When tetragonal BaCu<sub>8</sub>P<sub>4</sub> in I4/m, No. 87 is calculated with r2SCAN meta-GGA, the formation energy is -0.4 eV per atom. We ran r2SCAN meta-GGA on orthorhombic Ca<sub>2</sub>Rh<sub>2</sub>As in Fdd2, No. 43 and found that its formation energy is -0.8 eV per atom. We ran HSE06 hybrid DFT on HgCdO2 in R-3m and found that its formation energy is -0.7 eV per atom. When CuMg2GaS4 in I-42m is calculated with r2SCAN+rVV10, the formation energy is -1.2 eV per atom. We ran r2SCAN+D4 on Y3N2 in P-3m1 and found that its formation energy is -1.6 eV per atom. We ran HSE06 hybrid DFT on rhombohedral InAlO<sub>2</sub> in R-3m, No. 166 and found that its formation energy is -2.2 eV per atom. We ran HSEsol on triclinic Cu<sub>4</sub>Mo<sub>5</sub>O<sub>17</sub> in P-1, No. 2 and found that its formation energy is -1.6 eV per atom. We ran HSE06+D3 on monoclinic FeW<sub>7</sub>S<sub>16</sub> in Cm, No. 8 (no spin) and found that its formation energy is -0.7 eV per atom. We ran r2SCANh on monoclinic La<sub>24</sub>In<sub>7</sub>AlO<sub>48</sub> in Cm, No. 8 and found that its formation energy is -3.3 eV per atom. We ran r2SCAN+U on monoclinic CrTi<sub>2</sub>O<sub>6</sub> in C2/m, No. 12 and found that its formation energy is -2.8 eV per atom. When hexagonal YHf<sub>3</sub>N<sub>4</sub> in P6<sub>3</sub>/mmc, No. 194 is calculated with r2SCAN meta-GGA, the formation energy is -1.9 eV per atom. We ran r2SCAN meta-GGA on rhombohedral CuTaO<sub>3</sub> in R-3c, No. 167 and found that its formation energy is -2.2 eV per atom. We ran r2SCAN meta-GGA on hexagonal CaIr<sub>6</sub>Si<sub>4</sub> in P-6m2, No. 187 and found that its formation energy is -0.8 eV per atom. When cubic In<sub>16</sub>BAs<sub>15</sub> in I-43m, No. 217 is calculated with r2SCAN+rVV10, the formation energy is -0.3 eV per atom. When gamma-brass Ni<sub>2</sub>Zn<sub>11</sub> is calculated with r2SCAN meta-GGA, the formation energy is -0.2 eV per atom. We ran r2SCAN meta-GGA on monoclinic AgSi<sub>31</sub> in Cm, No. 8 and found that its formation energy is 0.1 eV per atom. When rhombohedral Ba<sub>24</sub>Bi<sub>15</sub>O<sub>60</sub>(AsO<sub>4</sub>) in R3m, No. 160 is calculated with r2SCAN meta-GGA, the formation energy is -2.0 eV per atom. When HfZr32Te31 in Cm is calculated with r2SCAN meta-GGA, the formation energy is -0.9 eV per atom. We ran r2SCAN+rVV10 on tetragonal CeC2 in I4/mmm and found that its formation energy is -0.3 eV per atom. Measurements on CeC2 (I4/mmm) find a formation enthalpy of -97.1 kJ/mol (tetragonal, 298 K). We ran r2SCAN+rVV10 on MgCd3(CO3)4 in R-3 and found that its formation energy is -1.7 eV per atom. We ran r2SCAN meta-GGA on orthorhombic Hf<sub>2</sub>Ti<sub>3</sub>Sn<sub>5</sub>O<sub>15</sub> in Pmm2, No. 25 and found that its formation energy is -2.5 eV per atom. We ran r2SCAN meta-GGA on Hf3Sn2 in P4/mbm and found that its formation energy is -0.4 eV per atom. When TaO in Pm-3m (no spin) is calculated with r2SCAN meta-GGA, the formation energy is -2.2 eV per atom. We ran r2SCAN+rVV10 on rhombohedral lead carbodiimide (PbCN<sub>2</sub>) in R-3m, No. 166 and found that its formation energy is 0.1 eV per atom.